KFe2As2 (I4/mmm); PBEsol; mean density of states in a window of roughly ±0.2 eV centred on EF 0.839 states/eV per atom; spin polarization near the Fermi level -64.94 %; maximum spin magnetic moment on a single atom 0.824 Bohr magnetons
GaAlNAs (P3m1); LDA; mean density of states in a window of roughly ±0.2 eV centred on EF 0.102 states/eV per atom